Computed values

Task: estimate the DFT (r2SCAN) result for a near-interface Ga dangling bond backed by three N, SiO2 on the polar faces of GaN (0.7 Å into the GaN from interface 1, the Ga face, (0001), of GaN against SiO2, total charge 0, reaction: among the atoms of Ga-F + H2O, a step that breaks Ga-F, Ga-O and Ga-O and forms Ga-O, Ga-O and Ga-F) (remark: one path at one site in one model; a more direct path may be much lower; not checked against measurements).
Answer: activation barrier in the forward direction 0.20 eV and reverse barrier 1.66 eV

Q: What does DFT (r2SCAN) give for a C dangling bond (backed by three Si) near the interface of SiO2 on the polar faces of 4H-SiC (0.8 Å into the 4H-SiC from interface 2, the C face, (000-1), of 4H-SiC against SiO2, total charge 0, reaction: C-H → bare C + H in a nearby bond) (remark: one path at one site in one model; the same calculation in HSE06 missed its lab check)?
A: The activation barrier in the forward direction is 3.67 eV, the reverse barrier is 0.19 eV and the reaction energy, ΔE is 3.48 eV.

Q: What does DFT (r2SCAN) give for a normally bonded Si-Si pair close to the interface in SiO2-on-Si(001) model 2 (1.9 Å into the Si from interface 1, total charge 0, reaction: Si-Si + HCl → Si-Cl + H-Si) (remark: one path at one site in one model; not checked against measurements)?
A: The activation barrier in the forward direction is 0.80 eV, the reverse barrier is 1.36 eV and the reaction energy, ΔE is -0.56 eV.

Task: estimate the RPBE result for a Si dangling bond (backed by two Si and one Ge, a model of the Pb1 centre) near the interface of SiO2 on fully strained Si0.75Ge0.25(001) (a_∥ = a_Si) (1.0 Å into the Si0.75Ge0.25 from interface 1, total charge 0, reaction: Si-H → bare Si + H on a nearby anion) (remark: one path at one site in one model; the same calculation in HSE06 missed its lab check).
Answer: activation barrier in the forward direction 2.59 eV, reverse barrier 0.34 eV and reaction energy, ΔE 2.25 eV